Simulation summary

formula; space group; case; theory; remark; electron affinity [eV]
monoclinic Cd1 S2 Se2 Zn3(010) surface; #8; 9.9 Å thick; r2SCAN+D4; -; 3.73
orthorhombic Ac2 Cs1 F7(100) surface; #65; 3.9 Å thick; PBEsol; -; 2.25
tetragonal Al2 Ga1 P2 Sb1(100) surface; #119; 10.0 Å thick; WC; -; 4.48
monoclinic Cu2SiS3(010) surface; -; 16.6 Å thick; r2SCAN; -; 4.58
orthorhombic lutetium sesquitelluride(001) surface; #70; 12.6 Å thick; r2SCAN; -; 3.78
trigonal scandium sesquiselenide; #164; 2D slab, number of layers: 3; rev-vdW-DF2; -; 5.20
triclinic Cl1 I1 Rb1(100) surface; #2; 4.6 Å thick; r2SCAN+D3(BJ)-ATM; -; 3.47
rhombohedral C1 Ge3 Si3 Sn1(11-20) surface; #160; 7.6 Å thick; HSE06; doubtful: this k-mesh is coarse for a metal; 4.65
double perovskite Ca2AlNbO6(010) surface; -; 5.4 Å thick; r2SCAN+D3(BJ); -; 1.57
HgZnS2; -; (11-20) film, about 8 Å thick (on the ordered crystal's own axes); PBEsol; -; 4.47
tetragonal beryllium diphosphide(001) surface; #92; 4.2 Å thick; PBEsol; -; 4.16
CoPSe; P21/c; (100) surface, 5.5 Å film; HSE06; -; 4.54
orthorhombic As1 Ba1 Ca1 Cd1 P1(100) surface; #36; 8.7 Å thick; HSE06; -; 2.65
MnTiF6; Fm-3m; (001) surface, 7.9 Å film; HISS; -; 4.41
ZnAs2; P21/c; (001) surface, 7.8 Å film; r2SCAN; -; 3.82
Bi2 S4 Sb4 Te5; -; 2D slab; HISS; doubtful; 4.49
monoclinic Al2 Ga3 P2 Sb3(010) surface; #8; 8.3 Å thick; PBEsol+D3(BJ); -; 3.99
NiBi2F8; -; neutral F vacancy (next to 1 Ni) in a sheet, 33-atom cell; LDA+U; doubtful; 4.99
orthorhombic ordered Cd0.5Zn0.5O(100) surface; #33; 11.8 Å thick; HSE06; -; 4.51
orthorhombic Cd2 O1 Se1(110) surface; #36; 10.8 Å thick; LDA; doubtful: the cells may differ in a second way, such as a distortion that only some of them made, so their differences needn't come from the stated change; 5.02
monoclinic ordered PtSe1.8Te0.2; #8; 2D slab, number of layers: 2; LDA; doubtful; 4.95
trigonal Cd2 Mg1 S1 Te2(11-20) surface; #156; 8.8 Å thick; SG4; -; 3.81
RbCuCl3; I4/mmm; (100) surface, 6.8 Å film; r2SCAN; -; 5.95
monoclinic Ag1 Rb1 S3(001) surface; #15; 7.0 Å thick; PBEsol; -; 3.20
orthorhombic diindium trisulfide(100) surface; #44; 11.8 Å thick; r2SCAN; -; 4.52
monoclinic dimagnesium tricarbide(010) surface; #12; 7.0 Å thick; r2SCAN+rVV10; -; 2.33
monoclinic Br1 Li1 O2 Po1(001) surface; #11; 14.4 Å thick; PBEsol; -; 4.06
monoclinic Ag1 Bi2 F1 O3(010) surface; #11; 5.3 Å thick; HSEsol+SOC; -; 3.15
monoclinic Bi1 O6 Sc1 Sr2(010) surface; #14; 11.6 Å thick; SCAN+rVV10; -; 4.51
monoclinic Bi1 Br1 Mg1 S2(100) surface; #12; 18.9 Å thick; HSE06; -; 3.71
PbSnSe2; -; sheet; r2SCAN+rVV10; doubtful; 5.01
orthorhombic Ca1 H4 Pt1(100) surface; #71; 7.7 Å thick; HSE06; -; 3.39